theta-Al2O3 [C2/m], (100) surface, 11.5 Å film | HSE06@PBE | theoretical bandgap energy 6.22 eV [measured: bulk Al2O3 (θ, C2/m): band gap 7.4 eV]